First-principles data

## CuCNTe (P63mc)
LDA results
calculated energy gap: 1.35 eV